Within hybrid DFT (HSE06), ordered ZrRu2Sn0.5Ge0.5 [P4/mmm] is found to have a calculated bandgap energy of 0.6 eV.
Within DFT (r2SCAN), Ta2Eu3O8 [I4_1/a] is found to have a ρ of 8.52 g cm⁻³, a signed distance to the hull of all other phases (positive above) of 62 meV/atom and an atomization energy per atom of 6.71 eV/atom.
VCu2KTe4 [Ama2] was studied in r2SCAN+rVV10, where its shear modulus G equals 10 GPa and its E-modulus equals 26 GPa.
Within DFT (r2SCAN), the (101) surface of La3BiO7 [Cmcm] is found to have an IP of 5.9 eV.
WVBa2O6 [Fm-3m] was studied in r2SCAN+U, where its highest magnetic moment on any atom equals 2.04 μB, its saturation magnetization equals 0.00 T and its energy by which FM order is favored over the best competing order equals -63 meV per magnetic atom.
Within r2SCANh, CuSiAsS [R3m] is found to have a static dielectric constant of 10.
As measured, SnO2 (P42/mnm) has a band gap of 3.5 eV (n-type electrode). SnO2 [Fd-3m] was studied in hybrid DFT (HSE06), where its calculated bandgap energy equals 3.6 eV.
Within DFT (r2SCAN), ZnW3V2Ti2 [P4mm] is found to have an atomic volume of 15 A^3/atom.